Simulation summary

Within PBEsol ΔSCF on r2SCAN+rVV10 geometries, a C atom (in C6H18N3Ta; bonded to 3 H and N; one of 6 alike) of the adsorbed product of the step O-Ta(NMe2)4* + H → O-Ta(NMe2)3* + HNMe2 (earlier: Ta(NMe2)5 binds at O-H and loses NMe2 as HNMe2) on hydroxylated α-cristobalite SiO$_2$(101) (single silanols, 4.9 OH/nm²) (adsorbed at a surface density of 0.61 × 10¹⁴ per cm²) (remark: not checked against measurements; the product may have lower forms) is found to have a core-level C 1s binding-energy shift (relative to C bonded to 3 H and N in gaseous Ta(NMe2)5) of 0.39 eV.

Randomly distributed substitutional La on Al sites in LaAl$_2$ (#227) (Al-site fraction 9%, overall site fraction 5.9/100) was studied in PBEsol (remark: from only two cells), where its root-mean-square displacement of the atoms from their lattice sites equals 0.15 Å and its largest principal strain against the perfect crystal at equal volume (in any cell, uncertain by up to 2 points) equals 0.5 %.

Within HSE06 on r2SCAN+rVV10 geometries, layered hexagonal (held flat) GaN with Zn on 16.7% of the cation sites and Ti on 16.7% of the cation sites (clamped to the wurtzite phase's (0001) plane at -2% biaxial strain, one quasi-random Ga32Zn8Ti8N48 cell) (remark: not checked against measurements) is found to have a highest filled level relative to the wurtzite film's (aligned at the anions) of 0.02 eV and a lowest empty level relative to the wurtzite film's (aligned at the anions) of 0.10 eV.

An O atom (bonded to 2 In and 2 Ga at 1.82 to 2.38 Å) in amorphous indium gallium oxide with an atomic In:Ga ratio of 3:1 (pristine, quenched model 8) was studied in r2SCAN with semicore states (remark: such values missed their lab check; a learned potential made the glass), where its quadrupole coupling C_Q of ¹⁷O equals 3.63 MHz.

a 5-atom Co cluster on β-Si$_3$N$_4$(10-10) with 4.5 NH$_2$ and 4.5 NH per nm² was studied in r2SCAN+rVV10 (remark: this method missed its lab check; reactions weren't searched for, so a lower one may exist), where its energy of a form that breaks surface bonds, relative to the lowest intact form equals -0.05 eV.

Within PBEsol, randomly distributed substitutional B on N sites in TiN (#225) (N-site fraction 24%, overall site fraction 12.0/100) is found to have a density of states at the Fermi level of 0.35 states/(eV atom).

the reaction SiCH3* + H* → CH4* + Si* on Si-terminated Mo5Si3(110) was studied in RPBE//rev-vdW-DF2 (remark: not checked against measurements), where its reaction energy (each species adsorbed separately) equals 0.60 eV.

Within HSE06+D3(BJ), Mo_Al near the amorphous Al$_2$O$_3$/MoS$_2$ monolayer heterointerface (interface 1, depth 5.0 Å into a-Al$_2$O$_3$, 4 oxygen neighbors) (remark: one site in one model) is found to have a net spin moment (charge state +2) of 1 μB, a length of the Mo atom's shortest bond, to O (charge state +2) of 1.702 Å, an intrinsic atomic orbital (IAO) charge of the Mo atom (charge state +2) of 1.87 e and a largest Hirshfeld spin of one atom, on Mo (charge state +2) of 0.81 μB.

Within PBEsol on HSE06 geometries, a F–F defect pair (FO–FO) in alpha-quartz GeO$_2$ (#152) (charge +1, spin 1/2, about C1 symmetry, nucleus: F with 1 Ge at 1.72 Å, part of the defect, 3.2 Å from the atom with the most spin) (remark: this charge is never the stable one; in a test radical the isotropic part was over 25% off the all-electron value) is found to have an isotropic ¹⁹F hyperfine coupling a of 7.35 MHz and an axial ¹⁹F hyperfine coupling b (A∥ = a + 2b) of 1.53 MHz.

Within LC-ωPBE-D3(BJ)/SMD//B3LYP-D4, aqueous-phase scission of the aluminum–phosphorus bond in Al(OH)$_2$(H$_2$O)-PH$_2$ (a molecular model for AlP) by HCl (microsolvated by 3 additional H2O, c(preassociated etchant) = 1 mol/L, entering ligand first adds to the metal center) (remark: this method missed its lab check; includes the metal's uptake of water; the metal may hold too few waters) is found to have a Gibbs energy of the reactant complex relative to the separated reactants (25 °C) of -27.1 kJ/mol, a Gibbs energy of the first transition state relative to the separated reactants (Al-Cl forms, 25 °C) of -5.4 kJ/mol, a Gibbs energy of the first intermediate relative to the separated reactants (with the bond whole and a new group other than water on the metal, 25 °C) of -34.5 kJ/mol, a Gibbs energy of the second transition state relative to the separated reactants (H transfer, 25 °C) of 4.1 kJ/mol, a Gibbs energy of the second intermediate relative to the separated reactants (with the bond whole and a new group other than water on the metal, 25 °C) of -74.6 kJ/mol and a Gibbs energy of the product complex relative to the separated reactants (25 °C) of -99.3 kJ/mol.

the gas-phase dissociative ionization e⁻ + Ga(SiMe3)Cl2 → GaCl2 + SiMe3⁺ + 2 e⁻ was studied in CCSD(T)//ωB97X-D3(BJ) (remark: not checked against measurements), where its thermochemical threshold energy at 0 K equals 9.45 eV.

the reaction Al(C2H5)I* → Al(C2H5)* + I* on Al/Cu-terminated η2-CuAl(001) (axes b < c < a) was studied in r2SCAN+rVV10//rev-vdW-DF2 (remark: this method puts whole depositions too far uphill), where its reaction energy (each species adsorbed separately) equals 0.08 eV.